First-principles data

We ran RPBE+D4 on Co diffusion along the coincidence interface of Cu(111) with two sheets of graphene (12:13 coincidence cell, 16.1° rotation, graphene strained -1.5% and -1.5%) (remark: the same calculation in r2SCAN missed its lab check; an idealized interface; its electronic state is unsure; its dispersion energy is unsure) and found that its energy barrier for Co interstitial or interstitialcy migration along [-101] is 0.24 eV and its energy barrier for Co interstitial or interstitialcy migration along [1-21] is 0.24 eV.